Calculated properties

Formula & Space group & System & Functional & Electron work function [eV] \\
\hline
γ-Nb4N3 & I4/mmm & (110) surface & DFT (LDA) & 3.61 \\
full-Heusler Rh$_{2}$MnGe & - & (331) surface plane & DFT (r2SCAN) & 4.37 \\
PtPb$_{2}$ & I4/mcm, #140 & (310) surface plane & DFT (PBEsol) & 4.02 \\
Nb$_{4}$GaB & P4/mcc, #124 & (102) surface plane & DFT (r2SCAN) & 4.14 \\